Simulation summary

With PBEsol+D3(BJ), we obtain for As3In5S3 (space group No. 25) (remark: doubtful: it includes the strain energy of another functional's geometry) an enthalpy of formation of -0.30 eV/atom. Calculations on intermetallic CoCu15 (space group No. 187) with DFT (LDA) (remark: doubtful: it includes the strain energy of another functional's geometry) yield an enthalpy of formation of 0.07 eV/atom. Calculations on AgSc2CSn (space group P4/mmm) with AM05 (remark: doubtful: it includes the strain energy of another functional's geometry) yield an enthalpy of formation of -0.35 eV/atom. With DFT-PBEsol, we obtain for the erbium nickel arsenide ErNiAs (space group No. 216) an enthalpy of formation of -0.88 eV/atom. With MACE-MPA-0 (machine-learned potential), we obtain for the zirconium niobium aluminum carbide Zr3NbAl2C2 (space group No. 164) (P-3m1 order with 17% unlike pairs) an enthalpy of formation of -0.66 eV/atom. With LAK, we obtain for Cu4P3Te4 (space group P-1) (remark: doubtful: it includes the strain energy of another functional's geometry) an enthalpy of formation of -0.06 eV/atom. Calculations on CoO6P2 (space group No. 162) with DFT-PBEsol (remark: not the ground state) yield an enthalpy of formation of -1.81 eV/atom. Calculations on the cesium titanium oxide Cs4TiO4 (space group No. 12) with N12 (remark: doubtful: it includes the strain energy of another functional's geometry) yield an enthalpy of formation of -1.53 eV/atom.